Calculated properties

We ran hybrid DFT (HSE06) on Mg on Zr's site next to N on O's site in monoclinic ZrO2 (space group P21/c) (in its lowest form at each charge) (remark: the supercell may bias an open shell's anisotropy; not checked against measurements) and found that its ε(+2/+1) − E_VBM at ΔV/V = -1.5% (hydrostatic) is 2.099 eV, its ε(+2/+1) − E_VBM at ΔV/V = +1.5% (hydrostatic) is 2.191 eV, its defect level E(+2/+1) − E_v, (001) biaxial strain of +2% is 2.113 eV, its defect level E(+2/+1) − E_v, uniaxially stressed along [100] to -1% strain is 2.192 eV and its defect level E(+2/+1) − E_v, uniaxially stressed along [100] to +1% strain is 2.085 eV.
When substitutional B on the Al site neighboring substitutional Ca on the Al site (B_Al–Ca_Al) in wurtzite aluminum nitride (lowest-energy structure taken separately for each charge) is calculated with hybrid DFT (HSE06) (remark: not checked against measurements), the ε(0/-1) − E_VBM at ΔV/V = -1.5% (hydrostatic) is 1.509 eV, the ε(0/-1) − E_VBM at ΔV/V = +1.5% (hydrostatic) is 1.589 eV, the defect level E(0/-1) − E_v, (001) biaxial strain of +2% is 1.347 eV, the ε(0/-1) − E_VBM for the lowest-energy orientation under [100] uniaxial stress at -1% strain is 1.581 eV and the ε(0/-1) − E_VBM for the lowest-energy orientation under [100] uniaxial stress at +1% strain is 1.511 eV.
We ran hybrid DFT (HSE06) on substitutional Ir on the Ga site (Ir_Ga) in monoclinic gallia (lowest-energy structure taken separately for each charge) (remark: the supercell may bias an open shell's anisotropy; not checked against measurements) and found that its ε(+2/+1) − E_VBM at ΔV/V = -1.5% (hydrostatic) is 1.057 eV, its ε(+2/+1) − E_VBM at ΔV/V = +1.5% (hydrostatic) is 1.078 eV, its defect level E(+2/+1) − E_v, (001) biaxial strain of -2% is 1.075 eV, its defect level E(+2/+1) − E_v, (001) biaxial strain of +2% is 0.978 eV, its defect level E(+2/+1) − E_v, uniaxially stressed along [100] to -1% strain is 1.079 eV and its defect level E(+2/+1) − E_v, uniaxially stressed along [100] to +1% strain is 1.055 eV.